First-principles data

glassy 56.2SnO₂–31.5SiO₂–12.4Ga₂O₃ (mol%) by r2SCAN+rVV10 (remark: a learned potential made the glass) → mass density ρ_m 5.071 g/cc, elastic modulus 97.9 GPa, mean number of nearest neighbours around a cation 5.01, average bond length d_avg 1.927 Å, formation energy E_f -2.09 eV/atom